Simulation summary

Within DFT (PBEsol), the neutral zinc vacancy in IrZnGa₄ in I4/mcm (24-atom cell) is found to have an electronic DOS in a window of about ±0.4 eV centered on the Fermi energy of 0.421 states/eV per atom.
A neutral nitrogen-on-carbon antisite defect in Zr₇C₂N₅ in P-1 (28-atom cell) was studied in DFT (PBEsol), where its electronic DOS in a window of about ±0.4 eV centered on the Fermi energy equals 0.297 states/eV per atom.
Silicon on the oxygen site (6-fold site) in T′-phase lanthanum cuprate (1 in 20) was studied in HSE06 hybrid DFT (remark: doubtful: the cell's symmetry or starting geometry may have kept it from a lower structure), where its electronic DOS in a window of about ±0.4 eV centered on the Fermi energy equals 0.112 states/eV per atom.
Within r2SCAN meta-GGA, cobalt on the vanadium site in A15 V₃Pt in Pm-3n (1 in 24) is found to have an electronic DOS in a window of about ±0.4 eV centered on the Fermi energy of 1.134 states/eV per atom.
Within r2SCAN meta-GGA, a neutral indium-on-antimony antisite defect (site 1 of 2) in ordered InAs₀.₂Sb₀.₈ in C2/m (30-atom cell) is found to have an electronic DOS in a window of about ±0.4 eV centered on the Fermi energy of 0.476 states/eV per atom.
Within DFT (PBEsol), Zr₃Cu₄Ge₂ in P31m is found to have an electronic DOS in a window of about ±0.4 eV centered on the Fermi energy of 0.386 states/eV per atom.
Hafnium on the tantalum site (site 3 of 3) in Ta₅Mo in C2/m (1 in 20) was studied in r2SCAN+D3(BJ)-ATM, where its electronic DOS in a window of about ±0.4 eV centered on the Fermi energy equals 1.033 states/eV per atom.
Within DFT (PBEsol), the neutral niobium vacancy (next to 3 Nb, 12 V and 1 Zr) in ZrNb₃V₈ in P3m1 (36-atom cell) is found to have an electronic DOS in a window of about ±0.4 eV centered on the Fermi energy of 1.256 states/eV per atom.